Computed values

r²SCAN run on BaAg2TiF8 [P2/m], -1.5% biaxial strain in the (100) plane finished: atomic volume = 15.4 Å³/atom
HISS run on CuIn4AlTe8 [P-42m] finished: calculated direct gap Eg,dir = 1.436 eV
HSE06 run on rhombohedral Ag₃Sn₄ [#166] finished: lowest zone-center optical phonon frequency (negative if imaginary) = 39.44 1/cm
HSE06+D3(BJ) run on orthorhombic CLiNO [#63] finished: calculated direct gap Eg,dir = 6.393 eV
HSE06 run on epsilon-In₂S₃, under biaxial strain of -1% in the (112̄0) plane finished: calculated energy gap = 1.52 eV; vs lab value: unstrained In2S3 (β, I41/amd): band gap = 2.0 eV
r²SCAN+rVV10 run on orthorhombic ordered Sn₀.₁Ge₀.₃Si₀.₆ [#44], under biaxial strain of -1.5% in the (100) plane finished: atomic volume = 21.5 Å³/atom
r²SCAN+D3(BJ) run on rhombohedral Ba₂CuIr [#160] finished: atomic volume = 34.2 Å³/atom
r²SCAN run on Ta4ZnC2S [P-6m2] finished: room-temperature resistivity = 49.6 uOhm cm
optB88-vdW run on triclinic AgGeHgNaSSe₃ [#1] finished: calculated energy gap = 0.22 eV
r²SCAN run on trigonal Cd₃S₂SnTe₂ [#156], under 6 GPa (remark: without LO-TO splitting) finished: highest Γ-point phonon frequency = 296 1/cm
HSE06 run on trigonal LaO₆PoRh [#149] finished: atomic volume = 14.3 Å³/atom
LDA run on Nb2VAu9 [P-3m1] finished: density of states within about 0.4 eV of the Fermi energy = 1.286 states/eV per atom, spin polarisation near the Fermi level = 15.58 %, largest local magnetic moment (spin contribution) = 2.399 μB
AM05 run on trigonal Co₅IrNi₃ [#157] finished: atomic volume = 10.8 Å³/atom
AM05 run on RbZn4P2As [P4/mmm] finished: enthalpy of formation = -0.25 eV/atom
PBEsol run on tetragonal Ba₄O₅Pb [#79] finished: lowest zone-center optical phonon frequency (negative if imaginary) = -53.20 1/cm, mean electronic dielectric constant ε∞ = 5.014, n∞ (orientational average) = 2.239, birefringence (ne − no) = -0.052
LDA run on WSi2C3 [P3m1] finished: density of states within about 0.2 eV of the Fermi energy = 0.261 states/eV per atom